Simulation summary

orthorhombic Ag2GaGeSr (Imm2); DFT (r2SCAN); closest Ag–Ge contact distance 2.60 Å; closest Ga–Ge contact distance 2.63 Å; closest Sr–Ag contact distance 3.36 Å
cubic GeNb6Pt (Pm-3); DFT (r2SCAN); shortest Nb–Nb distance 2.57 Å; closest Nb–Pt contact distance 2.88 Å; closest Nb–Ge contact distance 2.89 Å
monoclinic P2RhSe3Y6 (C2/m); DFT (r2SCAN); closest Y–Rh contact distance 2.76 Å; closest Y–P contact distance 2.78 Å; closest Y–Se contact distance 2.93 Å
trigonal Cr2NaO8Tl3 (P-3m1); DFT (r2SCAN); closest Cr–O contact distance 1.63 Å; closest Na–O contact distance 2.44 Å; closest Tl–O contact distance 2.56 Å
cubic As3LaSr3 (P2_13); r²SCAN+rVV10; closest La–As contact distance 3.00 Å; closest Sr–As contact distance 3.09 Å
Y8PSe3S4 (R-3m); DFT (r2SCAN); closest Y–S contact distance 2.73 Å; closest Y–P contact distance 2.76 Å; closest Y–Se contact distance 2.90 Å
monoclinic Ga2Hf2Mn (C2/m); DFT (r2SCAN); closest Mn–Ga contact distance 2.42 Å; shortest Ga–Ga distance 2.46 Å; closest Hf–Ga contact distance 2.76 Å
NiRhZnIn (F-43m); DFT (r2SCAN); closest Ni–In contact distance 2.65 Å; closest Rh–Zn contact distance 2.65 Å
tetragonal Al3ZnZr12 (P4/mmm); DFT (r2SCAN); closest Zr–Al contact distance 3.08 Å; closest Zr–Zn contact distance 3.08 Å; shortest Zr–Zr distance 3.08 Å
tetragonal AsSe2Sn3 (I4/mmm); r²SCAN+rVV10; closest Sn–As contact distance 2.89 Å; closest Sn–Se contact distance 2.93 Å
KTlSb2O4 (C2); DFT (r2SCAN); closest Sb–O contact distance 1.98 Å; closest Tl–O contact distance 2.63 Å; closest K–O contact distance 2.65 Å
orthorhombic Ti2Zr (Cmcm); DFT (r2SCAN); closest Zr–Ti contact distance 2.97 Å; shortest Ti–Ti distance 2.99 Å